Simulation summary

crystal & system & method & remark & energy of the substitutional Ru above the most stable state of Ru there [eV] & energy of the pair of substitutional Ru and a vacancy on Mo sites above the most stable state of Ru there [eV] & energy of the Ru interstitial or interstitialcy above the most stable state of Ru there [eV] \\
\hline
Ru diffusion along the coincidence interface of Mo(001) with TiN(001) & 8:9 coincidence cell, rotation angle 45°, TiN strained by -0.7% and -0.7% & DFT (r2SCAN) & this method missed its lab check; an idealized interface & 0.00 & 0.72 & 2.50 \\